Sc₂SnS₄ (P4/mmm, No. 123) was studied in PBEsol, where its formation energy equals -1.32 eV per atom.
Within r²SCAN-L, titanium substituting for zirconium in ZrPdAs (P31m, No. 157) (sublattice concentration 1/9) is found to have a density of states within about 0.4 eV of the Fermi level of 0.641 states/eV per atom.
Within sX-LDA, the (001) surface plane of Mg₂PdSn₂ (I4₁/amd, No. 141) (9.8 Å thin film) is found to have a calculated band gap of 0.00 eV.
The (110) surface plane of Sc₂PdAg (P4/mmm, No. 123) (7.0 Å thin film) was studied in r2SCAN, where its surface energy equals 1.24 J/m².
A neutral iron-on-iridium antisite in Fe₇Ir (I4/mmm, No. 139) (Fe-rich environment, 32 atoms per supercell) was studied in optB86b-vdW (remark: doubtful: it includes the strain energy of another functional's geometry), where its formation energy equals -0.13 eV.
Within HSE06, a neutral vacancy on the silicon sublattice in a sheet of AlPSiS (48-site supercell) (remark: doubtful) is found to have an ionization energy of 6.28 eV.
Within HSE12s, the (100) surface plane of ScRuNiSi₂ (I4̄m2, No. 119) (11.5 Å thin film) (remark: doubtful: it includes the strain energy of another functional's geometry) is found to have a surface energy of 2.29 J/m².
Within WC, phosphorus substituting for arsenic (next to 4 Al) in ordered Ga₀.₅Al₁.₅NAs (P3m1, No. 156) (sublattice concentration 1/8) is found to have a density of states within about 0.4 eV of the Fermi level of 0.109 states/eV per atom.
The (001) surface of Zr2CoGe (P21/m) (13.7 Å film) was studied in HSE06 (remark: doubtful: it includes the strain energy of another functional's geometry), where its surface energy equals 1.72 J/m².
Within PET-OMat-S (machine-learned potential), potassium substituting for calcium in CaScAuSe₃ (P2₁/m, No. 11) (sublattice concentration 1/4) is found to have a substitution energy of 1.76 eV.
Within HSE06, a (110)-oriented film of ScPtAgIn (about 12 Å thick, with mercury in place of the outermost silver) is found to have a work function of 4.21 eV.
The (100) surface plane of CdTe (Pmmn, No. 59) (11.5 Å thin film) was studied in PBEsol, where its ionization energy equals 5.38 eV. Measurements on CdTe (F-43m) find an ionisation energy of 5.72 eV.